First-principles data

Q: What does AM05 give for TaW2Ti (Imm2, #44)?
A: The N(E) within ~0.2 eV of EF is 0.890 states/eV per atom and the average band velocity magnitude at EF is 4.328 10⁵ m/s.

Task: estimate the HSE result for Pt2ZnCu5 (I4/mmm, #139).
Answer: N(E) within ~0.2 eV of EF 0.158 states/eV per atom

Task: estimate the HISS result for Sc2Zr3Zn2 (R3m, #160) (remark: doubtful: the average over energy may be far from the value at the Fermi level itself, and can even change the other way).
Answer: N(E) within ~0.2 eV of EF 0.305 states/eV per atom

Q: What does HSE give for Ta4CN3 (Pm, #6)?
A: The N(E) within ~0.2 eV of EF is 0.321 states/eV per atom.

Task: estimate the GGA-PBEsol result for La3AuIn2 (P4/mmm, #123).
Answer: N(E) within ~0.2 eV of EF 0.962 states/eV per atom, G_Hill 17.82 GPa, Young's modulus (Voigt–Reuss–Hill average) 48.49 GPa, elastic stiffness c11 67.41 GPa, elastic stiffness c12 46.84 GPa and elastic stiffness c13 56.40 GPa

Q: What does GGA-PBEsol give for NiCu2 (I4/mmm, #139) (-0.8% uniaxial strain along [110])?
A: The N(E) within ~0.2 eV of EF is 0.663 states/eV per atom, the average band velocity magnitude at EF is 4.481 10⁵ m/s, the strain energy is 0.186 meV/atom and the stress along the uniaxial loading direction (positive for tension) is -0.756 GPa.

Task: estimate the LDA result for V3Cu (Cmmm, #65).
Answer: N(E) within ~0.2 eV of EF 0.874 states/eV per atom, average band velocity magnitude at EF 3.404 10⁵ m/s, G_Hill 59.95 GPa, Young's modulus (Voigt–Reuss–Hill average) 163.8 GPa, Poisson's ratio from the Hill-averaged bulk and shear moduli 0.366 and aggregate compressional wave velocity VP 6.198 km s⁻¹

Q: What does GGA-PBEsol give for Sr2CuO3 (Immm, #71)?
A: The N(E) within ~0.2 eV of EF is 0.116 states/eV per atom.

Q: What does M06-SX give for Mg6SnAl (P4/mmm) (on the lattice of Mg6GaAl) (remark: doubtful: the k-mesh, or the interpolation on it, may be too coarse)?
A: The N(E) within ~0.2 eV of EF is 0.306 states/eV per atom.

Q: What does r²SCAN+D3(BJ) give for SrMgGa2 (R3m, #160)?
A: The N(E) within ~0.2 eV of EF is 0.442 states/eV per atom and the average band velocity magnitude at EF is 4.809 10⁵ m/s.

Q: What does WC give for RhAu (I4_1/amd, #141)?
A: The N(E) within ~0.2 eV of EF is 1.225 states/eV per atom, the average band velocity magnitude at EF is 2.847 10⁵ m/s, the spin polarization near EF is -9.38 % and the largest atomic spin magnetic moment is 0.815 μ_B.

Task: estimate the LDA (VWN) result for ordered W0.75Mo0.25N (P3m1, #156).
Answer: N(E) within ~0.2 eV of EF 0.623 states/eV per atom

Task: estimate the BEEF-vdW result for SrCo2As2 (I4/mmm, #139).
Answer: N(E) within ~0.2 eV of EF 0.621 states/eV per atom, spin polarization near EF 25.10 % and largest atomic spin magnetic moment 0.582 μ_B

Q: What does HSE give for InCdAs2 (P2/m, #10)?
A: The N(E) within ~0.2 eV of EF is 0.330 states/eV per atom and the average band velocity magnitude at EF is 7.905 10⁵ m/s.

Q: What does HISS give for ZrNb2WP4 (Pmm2, #25)?
A: The N(E) within ~0.2 eV of EF is 0.212 states/eV per atom.

Q: What does GGA-PBEsol give for Nb2Ge3 (I4/mmm, #139)?
A: The N(E) within ~0.2 eV of EF is 0.525 states/eV per atom, the free-carrier plasma energy averaged over all directions is 3.845 eV, the unscreened plasma energy in the basal plane is 3.106 eV, the bare c-axis plasma frequency ωp,c is 5.007 eV, the bulk resistivity × MFP, directional mean is 17.01 10⁻¹⁶ Ω m² and the in-plane ρ0 × λ (⊥ c) is 21.93 10⁻¹⁶ Ω m².